Computed values

crystal	space group	functional	result
Ta₂W₂B	Cmcm	DFT-r2SCAN	volume per atom 14 Å³/atom
SiTe₂	I-43m	DFT-r2SCAN	bulk modulus 12 GPa
MgAl₂As₂Se	Imm2	r²SCAN+rVV10	bulk modulus 66 GPa
YbNiSi₂	Cmcm	DFT-r2SCAN	heat of formation -0.8 eV per atom
GdBiCr₂O₆	Pmc2₁	DFT-r2SCAN	bulk modulus 196 GPa
CaLu₃CO₃	I4₁32	DFT-r2SCAN	magnetic moment 0.0 Bohr magnetons per atom
Li₄C₄Sb	P2₁/m	DFT-PBEsol	heat of formation -0.3 eV per atom
Ba₇Zr₆TiO₂₁	R-3	DFT-r2SCAN	magnetic moment 0.0 Bohr magnetons per atom
Y₂Co₂C₃	P-4m2	DFT-r2SCAN	bulk modulus 140 GPa
Co3AlO6	Pc	DFT-r2SCAN	volume per atom 8 Å³/atom
SrGa₂As₂O	Pmn2₁	r²SCANh	volume per atom 22 Å³/atom
TaNb₅Sn₂	P4/mmm	Eliashberg theory (on r²SCAN's linear response, with PBEsol's spin-orbit correction)	γ (r2SCAN, with SOC correction if any) 20.14 mJ/(mol K²); anisotropic Eliashberg Tc with the r2SCAN functional (incl. SOC correction, if any) 0.7 K; EPC constant λ 0.44; superconducting T_c within the isotropic approximation to Eliashberg theory 0.6 K; clean-limit λ_L (r2SCAN, SOC-corrected where applicable) 66 nm; r2SCAN superconducting coherence length in the clean limit, including any spin-orbit correction 612 nm